r²SCAN run on HfTa₂Si₆ (hafnium tantalum silicide) (C222), (0 0 1)-oriented surface, 19.9 Å film finished: density of states within about 0.2 eV of the Fermi energy = 0.382 states/eV per atom
PBE run on MoNbAs₂ (molybdenum niobium arsenide) (P3̄m1) finished: density of states within about 0.2 eV of the Fermi energy = 0.475 states/eV per atom, average electron speed at the Fermi level = 3.994 10⁵ m/s